Simulation summary

amorphous Te38Ge37Sb25
functional: r²SCAN+rVV10
remark: a learned potential made the glass
mass density: 5.652 g cm⁻³
Young's modulus E: 32.1 GPa
CN_avg: 3.06
average bond length d_avg: 2.719 angstrom
per-atom formation energy: 0.0774 eV per atom

amorphous Hf0.56Si0.44O1.11N0.6
functional: r²SCAN+rVV10
remark: a learned potential made the glass
mass density: 6.636 g cm⁻³
Young's modulus E: 126 GPa
average cation coordination: 4.98
average bond length d_avg: 1.963 angstrom
per-atom formation energy: -2.63 eV per atom

amorphous Al2O3-CaO-SiO2 (31.6 mol% Al2O3 and 28.9 mol% SiO2, balance CaO)
functional: r²SCAN+rVV10
remark: a learned potential made the glass
mass density: 2.873 g cm⁻³
Young's modulus E: 89.8 GPa
average cation coordination: 4.78
average bond length d_avg: 1.991 angstrom
per-atom formation energy: -3.23 eV per atom

amorphous Zn0.63Sn0.22In0.15O1.295
functional: r²SCAN+rVV10
remark: a learned potential made the glass
mass density: 6.077 g cm⁻³
Young's modulus E: 108 GPa
average cation coordination: 4.84
average bond length d_avg: 2.044 angstrom
per-atom formation energy: -1.65 eV per atom

amorphous Ga2O3-SnO2-ZnO (27.8 mol% ZnO and 26.6 mol% Ga2O3, balance SnO2)
functional: r²SCAN+rVV10
remark: a learned potential made the glass
mass density: 5.990 g cm⁻³
Young's modulus E: 125 GPa
average cation coordination: 5.09
average bond length d_avg: 1.991 angstrom
per-atom formation energy: -1.83 eV per atom

amorphous Nb2O5-La2O3 (33 mol% La2O3, balance Nb2O5)
functional: r²SCAN+rVV10
remark: a learned potential made the glass
mass density: 5.206 g cm⁻³
Young's modulus E: 74.6 GPa
average cation coordination: 6.30
average bond length d_avg: 2.180 angstrom
per-atom formation energy: -3.19 eV per atom

amorphous SiO2/BaO-doped TiO2 (10 mol% SiO2 and 6 mol% BaO)
functional: r²SCAN+rVV10
remark: a learned potential made the glass
mass density: 3.827 g cm⁻³
Young's modulus E: 106 GPa
average cation coordination: 5.61
average bond length d_avg: 2.017 angstrom
per-atom formation energy: -3.27 eV per atom

amorphous Hf28La27Si25Zr20 oxide
functional: r²SCAN+rVV10
remark: a learned potential made the glass
mass density: 6.077 g cm⁻³
Young's modulus E: 95.1 GPa
average cation coordination: 5.97
average bond length d_avg: 2.165 angstrom
per-atom formation energy: -3.56 eV per atom

amorphous Se44Ge29As27
functional: a learned potential
mass density: 4.443 g cm⁻³
atomic density (N): 35.18 atoms/nm³
⟨CN⟩: 2.875

amorphous Al80Si15B5 oxynitride with 8% N
functional: r²SCAN+rVV10
remark: a learned potential made the glass
mass density: 3.075 g cm⁻³
Young's modulus E: 154 GPa
average cation coordination: 4.40
average bond length d_avg: 1.782 angstrom
per-atom formation energy: -2.97 eV per atom

amorphous ZnO-SnO2-ZrO2 (39 mol% SnO2 and 12 mol% ZrO2, balance ZnO)
functional: r²SCAN+rVV10
remark: a learned potential made the glass
mass density: 6.047 g cm⁻³
Young's modulus E: 113 GPa
average cation coordination: 5.20
average bond length d_avg: 2.046 angstrom
per-atom formation energy: -1.95 eV per atom

amorphous Al2O3-Y2O3-SiO2-HfO2 (29 mol% SiO2, 18.3 mol% Y2O3 and 18.3 mol% HfO2, balance Al2O3)
functional: r²SCAN+rVV10
remark: a learned potential made the glass
mass density: 4.412 g cm⁻³
Young's modulus E: 124 GPa
average cation coordination: 5.08
average bond length d_avg: 1.974 angstrom
per-atom formation energy: -3.40 eV per atom

amorphous SnO2-Ga2O3-In2O3-ZnO (20.4 mol% Ga2O3, 20.4 mol% In2O3 and 16.9 mol% ZnO, balance SnO2)
functional: r²SCAN+rVV10
remark: a learned potential made the glass
mass density: 6.346 g cm⁻³
Young's modulus E: 113 GPa
average cation coordination: 5.29
average bond length d_avg: 2.048 angstrom
per-atom formation energy: -1.82 eV per atom

amorphous Co74B15Nb11
functional: DFT (r2SCAN)
remark: a learned potential made the glass
mass density: 8.536 g cm⁻³
CN_avg: 12.2
average bond length d_avg: 2.482 angstrom
per-atom formation energy: 0.0219 eV per atom

amorphous Se35Te34Sb31
functional: r²SCAN+rVV10
remark: a learned potential made the glass
mass density: 5.529 g cm⁻³
Young's modulus E: 21.4 GPa
average bond length d_avg: 2.738 angstrom
per-atom formation energy: -0.0717 eV per atom

Fe56B24Ta20 glass
functional: DFT (r2SCAN)
remark: a learned potential made the glass
mass density: 10.17 g cm⁻³
CN_avg: 12.0
average bond length d_avg: 2.531 angstrom
per-atom formation energy: -0.0294 eV per atom

amorphous La2O3-TiO2-Nb2O5 (25.9 mol% La2O3 and 22.2 mol% Nb2O5, balance TiO2)
functional: r²SCAN+rVV10
remark: a learned potential made the glass
mass density: 5.161 g cm⁻³
Young's modulus E: 94.6 GPa
average cation coordination: 6.38
average bond length d_avg: 2.205 angstrom
per-atom formation energy: -3.38 eV per atom

amorphous Se54Ge31Ga15
functional: a learned potential
mass density: 4.688 g cm⁻³
atomic density (N): 37.33 atoms/nm³
⟨CN⟩: 3.103

amorphous SiO2-Al2O3-La2O3 (17.9 mol% Al2O3 and 10.3 mol% La2O3, balance SiO2)
functional: a learned potential
mass density: 3.071 g cm⁻³
atomic density (N): 69.50 atoms/nm³
mean coordination of the cations: 4.531

amorphous Se54Sb27Ge19
functional: r²SCAN+rVV10
remark: a learned potential made the glass
mass density: 5.021 g cm⁻³
Young's modulus E: 22.0 GPa
CN_avg: 2.71
average bond length d_avg: 2.570 angstrom
per-atom formation energy: -0.145 eV per atom

amorphous Ta78La22 oxide
functional: r²SCAN+rVV10
remark: a learned potential made the glass
mass density: 7.350 g cm⁻³
Young's modulus E: 84.9 GPa
average cation coordination: 6.09
average bond length d_avg: 2.114 angstrom
per-atom formation energy: -3.20 eV per atom

amorphous In2O3/Al2O3/Ga2O3-doped SnO2 (10.6 mol% In2O3, 3.5 mol% Al2O3 and 3.5 mol% Ga2O3)
functional: r²SCAN+rVV10
remark: a learned potential made the glass
mass density: 6.418 g cm⁻³
Young's modulus E: 120 GPa
average cation coordination: 5.70
average bond length d_avg: 2.063 angstrom
per-atom formation energy: -1.84 eV per atom

amorphous Hf0.6Ti0.4O2
functional: r²SCAN+rVV10
remark: a learned potential made the glass
mass density: 7.339 g cm⁻³
Young's modulus E: 138 GPa
average cation coordination: 6.11
average bond length d_avg: 2.041 angstrom
per-atom formation energy: -3.56 eV per atom

amorphous Hf0.95Al0.05O1.56N0.28
functional: r²SCAN+rVV10
remark: a learned potential made the glass
mass density: 9.470 g cm⁻³
Young's modulus E: 154 GPa
average cation coordination: 6.20
average bond length d_avg: 2.100 angstrom
per-atom formation energy: -3.38 eV per atom